First-principles data

monoclinic LaFeSiO5 [C2/c, #15] was studied in r2SCAN+U, where its highest magnetic moment on any atom equals 3.85 μB, its magnetization equals 0.00 T and its E(lowest non-FM order) − E(FM) equals -129 meV per magnetic atom.
Within r2SCAN+U, orthorhombic K2NiF5 [Immm, #71] is found to have a calculated smallest valence-to-conduction band separation at the same k-point of 1.84 eV.